HSE06 ΔSCF on r2SCAN geometries predicts that amorphous Ga-Zn mixed oxide with a molar Ga-to-Zn ratio of 5:1 (no defects introduced) (remark: such values missed their lab check; a learned potential made the glass) has a ΔΔE_B(O 1s − Ga 2p), site mean, relative to crystalline β-Ga₂O₃, averaged over 8 quenched samples of -0.09 eV, a relative chemical shift of the mean O 1s binding energy with respect to Ga 2p, vs. crystalline β-Ga₂O₃, lowest of 8 quenched samples of -0.13 eV, a change in the mean O 1s − Ga 2p binding-energy difference relative to crystalline β-Ga₂O₃, highest of 8 quenched samples of -0.01 eV, a sample-to-sample variation (1σ) of the shift in the average O 1s minus Ga 2p binding-energy separation for 8 quenched samples of 0.04 eV, a change in mean BE difference (O 1s minus Zn 2p) relative to crystalline ZnO, 8-sample quench average of 0.02 eV and a sample-minus-crystalline ZnO shift in the mean O 1s − Zn 2p binding-energy difference, min over 8 quenched samples of -0.17 eV.